| crystal | case | functional | remark | mean phonon-defect scattering rate from the mass change alone (2 THz) [ns⁻¹] | mean phonon-defect scattering rate from the mass change alone (3 THz) [ns⁻¹] | mean phonon-defect scattering rate from the mass change alone (4 THz) [ns⁻¹] | mean phonon-defect scattering rate from the mass change alone (6 THz) [ns⁻¹] | mean phonon-defect scattering rate from the mass change alone (8 THz) [ns⁻¹] | mean phonon-defect scattering rate from the mass change alone (12 THz) [ns⁻¹] |
|---|---|---|---|---|---|---|---|---|---|
| β-silicon carbide | point defect Zr(Si), neutral, 1e20 defects/cm³ | r²SCAN + T-matrix and Boltzmann transport | this method missed its lab check | 0.40 | 2.8 | 15 | 290 | 100 | 55 |